First-principles data

With HSE06-D3(BJ)//r2SCAN+rVV10 with a ωB97M-V cluster correction, we obtain for the etch step (*O)SiF3 + COF2(g) → *OCOF + SiF4(g) (COF2 breaking the last Si-O back bond; once the site has reacted with 2 HF) on a-SiO$_{2}$ with 4.1 F atoms/nm² (Si site, reactant r(Si-F) = 1.56, 1.57, 1.57 Å and r(Si-O) = 1.60 Å, rupture of the 1.60 Å bond, A$_{cell}$ = 1.45 nm²) (remark: r2SCAN+rVV10 missed its lab check on barriers; one patch of a glass that a learned potential made; one site of one small amorphous model; the surface is metastable, as it has a lower form) an intrinsic activation barrier (referenced to the adsorbed reactants) of 2.54 eV, a ΔE‡ measured from the separated reactants of 2.22 eV and a ΔE‡_rev (adsorbed products → TS) of 2.39 eV.